| Formula | Space group | System | Method | Calculated smallest direct gap [eV] |
|---|---|---|---|---|
| Pt2S3Se | P2/m | sheet, 2 layers | rMS-RPBEl | 1.360 |